Simulation summary

r²SCAN predicts that Co<sub>2</sub>Si<sub>3</sub> (Pcca) has a cell volume per atom of 11.7 Å3/atom. r²SCAN predicts that KCu<sub>4</sub>P<sub>2</sub> (R-3m) (no spin) has a cell volume per atom of 16.5 Å3/atom. r²SCAN predicts that MgGeAs2 (I-42d) has a cell volume per atom of 24.7 Å3/atom. r²SCAN predicts that ordered Ta<sub>0.5</sub>Nb<sub>0.5</sub>O<sub>2</sub> (P2<sub>1</sub>) has a cell volume per atom of 11.7 Å3/atom.